[PET-OMAD-S (machine-learned potential)] MgZnSiAl2 (space group I4mm): average volume per atom = 17.6 Å3/atom
[mBEEF] trigonal ordered Na0.5Li0.5NbTe2 (space group P-3m1, trigonal): average volume per atom = 23.5 Å3/atom
[WC] BiSbOSe2 (space group Cmc21): calculated bandgap energy = 0.47 eV
[DFT (PBEsol)] Cu4Zr2Te5S (space group Cm), +3% biaxial strain in the (001) plane: E_strained − E_unstrained = 12.02 meV atom⁻¹, mean in-plane stress σ_∥ (positive = tensile) = 2.591 GPa
[DFT (PBEsol)] hexagonal SrCuSi (space group P63/mmc, hexagonal): density of states within about 0.2 eV of the Fermi energy = 0.699 states/eV per atom
[RPA@r2SCAN] tetragonal CaPdGa2Ge (space group I4mm, tetragonal): ΔH_f = -0.60 eV per atom
[r2SCAN meta-GGA] monoclinic TiMo3W2PtCu (space group Pm, monoclinic): calculated bandgap energy = 0.00 eV
[SevenNet-0 (machine-learned potential)] orthorhombic Ti2W2Co2NiPt (space group Cmmm, orthorhombic), (001)-plane biaxial strain: +1%: average volume per atom = 13.8 Å3/atom